formula	symmetry	case	functional	remark	result
polar orthorhombic (Pca21) HfO2 with Sc on 6.25% of the cation sites and compensating vacancies on 1.56% of the O sites	-	lattice-matched to the polar phase's (111) plane under 0% biaxial strain, own minimum-energy orientation, cation disorder from a single Hf30Sc2O63 SQS	HSE06 on r²SCAN+rVV10 geometries	not checked against measurements	highest occupied level relative to that of the polar Pca2_1 film, aligned at the anions 0.00 eV; conduction-band offset relative to the polar Pca21 film (anion-aligned) 0.01 eV
F adsorbed on clean Pd(111), coverage 1.3 nm⁻²	-	periodic surface cell, 0.79 nm² in area	r²SCAN+rVV10	from a provisional projection; its electronic state is in doubt; r2SCAN+rVV10's magnetism here may be an artefact	mean ICOHP in the starting surface of the palladium–palladium back bonds that remain intact, surface Pd subsequently bonded to 1 added F -0.91 eV; post-modification mean ICOHP of surviving Pd-Pd back bonds at surface Pd bonded to 1 added F -0.84 eV
tungsten silicide	-	(4 3 -1) face, C11b, vicinal (110) surface, unreconstructed, edge termination with the third lowest PBEsol energy at intermediate chemical potentials midway between the pure elements, Si-poor by 1 atom per period relative to crystal and terraces, least-coordinated atom W with 5 nearest neighbours	RPBE on rescaled PBEsol geometries	not checked against measurements	surface energy σ (chemical potentials midway between the pure elements' limits) 2.51 J m-2
cubic magnesia	Fm-3m	B substituting for O, 1×10^20 uncharged defects per cm³, each with 3 unpaired electrons	r²SCAN + T-matrix and Boltzmann transport	this method missed its lab check; leaves out scattering by the defect's spin or reorientation	phononic thermal conductivity k_ph at 200 K 71.0 W/m·K; phononic thermal conductivity k_ph at 400 K 34.1 W/m·K; phononic thermal conductivity k_ph at 600 K 22.0 W/m·K
amorphous indium-zinc oxide (2:1 In:Zn)	-	O atom (bonded to 2 In and 2 Zn; to 1 In and 3 Zn without the defect; 2.98 Å from the defect) at interstitial H (charge -1; as H on metal; nearest metals Zn at 1.6 Å, Zn at 1.7 Å, In at 2.9 Å, In at 3.3 Å and Zn at 3.6 Å)	DFT (r2SCAN)	such values missed their lab check; a learned potential made the glass; usually not the lowest form at this charge; includes a lasting rearrangement of the glass; the sign means little, as η is near 1	¹⁷O quadrupole coupling constant (C_Q) -1.91 MHz; EFG asymmetry parameter η 0.99
IrCl(CO)3 adsorbed on CH3-precovered Ir(111) with 5.8 CH3 per nm²	-	slab area 1.03 × 10⁻¹⁴ cm² per cell	r²SCAN+rVV10//rev-vdW-DF2	the same calculation in rev-vdW-DF2 missed its lab check on clean surfaces; an adsorbed state may be short-lived; it may split as it lands	coverage-induced change in adsorption energy from the clean surface (positive if weaker) 1.03 eV
NiAl	Pm-3m	adsorbed atomic C on the (110) surface, unreconstructed, with the step along [1-11], on the vicinal (5 4 -1) surface with terraces 10.5 Å wide, one C per 9.9 Å of step, with C at the step, bonded to 1 Ni of the step's edge, 1 Ni of the terrace, 1 Al of the step's edge and 1 Al of the terrace	DFT-PBEsol	-	height relative to the unrelaxed step edge 0.43 Å; lateral distance from the unrelaxed step edge (positive towards the lower terrace) -1.22 Å; nearest C–Ni separation 1.79 Å
orthorhombic titanium monosilicide	Pnma	Pd substituting for Ti	DFT (r2SCAN)	not checked against measurements	defect formation energy of dissolved Pd, chemical potentials fixed by bulk Pd and bulk Ti 2.00 eV
bare TiN (100) substrate	-	surface Ti atom (bonded to 5 N, and to Cl of the adsorbate; level with the adsorbate-free surface's top heavy atom; one of 2 alike) beside intact adsorbed SOCl2, adsorbed at an areal density of 0.86/nm²	r²SCAN ΔSCF on r²SCAN+rVV10 geometries	its lab check passed, but had no case like this; partly dissociated, with a bond stretched by over 18%; at best metastable, as a reacted form is lower	ΔBE(Ti 2p3/2) vs. the substrate peak 0.29 eV; Ti 2p3/2 XPS shift due to initial-state effects, measured from the substrate's own peak 0.40 eV; final-state relaxation term in BE(Ti 2p3/2) − BE(substrate Ti 2p3/2) -0.11 eV
tetragonal tantalum trialuminide	I4/mmm	TiAl3-type (D022) structure, pulled in tension along [001] under a constant hydrostatic pressure of 4 GPa, other stresses allowed to relax, with stress and strain zeroed at the pressurized state	DFT-PBEsol	past the first instability in r2SCAN	true stress at 17.5% tensile strain 32.9 GPa; true stress at 20% tensile strain 34.5 GPa; true stress at 22.5% tensile strain 35.5 GPa; true stress at 25% tensile strain 35.9 GPa; true stress at 27.5% tensile strain 35.9 GPa; true stress at 30% tensile strain 35.6 GPa
OH-terminated m-HfO2(001) (7.6 bridging OH nm⁻²)	-	O atom (in CHO2; bonded to C; accepting 2 H bonds from O) of reacted HCOOH (split into CHO2 (on Hf) and H (on O)), adsorbed at an areal density of 0.95/nm²	r²SCAN ΔSCF on r²SCAN+rVV10 geometries	its lab check passed, but had no case like this; other products may be lower	O 1s binding energy (referenced to the vacuum level of the adsorbate-free surface, calibrated to one measured line) 536.97 eV; ΔBE(O 1s) vs. the substrate peak 1.67 eV; O 1s XPS shift due to initial-state effects, measured from the substrate's own peak 0.32 eV; final-state relaxation term in BE(O 1s) − BE(substrate O 1s) 1.35 eV
hexagonal molybdenum monophosphide	P-6m2	Be substituting for P, rich limits from the elemental reference phases or the onset of spontaneous vacancy formation, neglecting secondary compound phases	RPBE on r²SCAN geometries	not checked against measurements	defect formation energy of dissolved Be, Mo-rich chemical potentials, bulk Be reference 0.13 eV; defect formation energy of dissolved Be, P-rich chemical potentials, bulk Be reference 1.38 eV
gas-phase dissociation SiCl3(iPr-amd) → SiCl3 + iPr-amd	-	iPr-amd: N,N'-diisopropylacetamidinato	B2GP-PLYP-D3(BJ)//ωB97X-D3(BJ)	not checked against measurements	bond dissociation energy at 0 K 4.39 eV
Ti-O bond breaking by HCl(aq) in TiO2 modeled as a Ti(OH)F2-OTi(OH)3 cluster	-	3 extra explicit H2O, [etchant] = 1 M (pre-associated), not the lowest path found, metal first coordinates the incoming group	ωB97M-V/SMD//B3LYP-D4	this method missed its lab check; the metal has fewer neighbors than in many solids, so may react far more easily than its film; the metal may hold too few waters; ωB97M-V's barriers on metals are below measured ones; forms with a further bridge, which can be much lower, were left out	ΔG‡ at 25 °C (maximum rise in G from the reactants or any prior minimum) 47.3 kJ mol⁻¹
Si0.5Ge0.5(100)-(2×1), with one H on each dimer atom	-	surface Ge atom (bonded to H and 2 Ge, and to In of the adsorbate; 0.1 Å above the adsorbate-free surface's top heavy atom) beside reacted InCl3 (inserted into a surface Ge-Si bond), coverage 0.82 per nm²	r²SCAN on r²SCAN+rVV10 geometries	one random arrangement of the alloy; other products may be lower	atoms-in-molecules (AIM) charge on Ge in the ground state 0.18 e; q_Bader(Ge) with the core hole (hole charge included) -0.07 e
amorphous indium-gallium oxide (1:5 In:Ga)	-	Ga atom (bonded to 5 O; 3.69 Å from the defect) at interstitial H (charge -1; as H on metal; nearest metals Ga at 1.5 Å, Ga at 2.6 Å, Ga at 2.7 Å, In at 2.8 Å and Ga at 3.1 Å)	DFT (r2SCAN)	such values missed their lab check; a learned potential made the glass; usually not the lowest form at this charge; includes a lasting rearrangement of the glass	C_Q(⁷¹Ga) -23.1 MHz; EFG asymmetry parameter η 0.85